Computed values

r2SCAN ΔSCF on r2SCAN+rVV10 geometries run on bare Si(100), with buckled dimers (p(2×2)), Si atom (bonded to 3 C and Cl) of intact adsorbed SiMe3Cl, coverage 0.85 per nm² (remark: not checked against measurements; at best metastable, as a reacted form is lower) finished: initial-state part of the Si 2p3/2 shift (relative to Si bonded to 3 C and Cl in gaseous SiMe3Cl) = 1.60 eV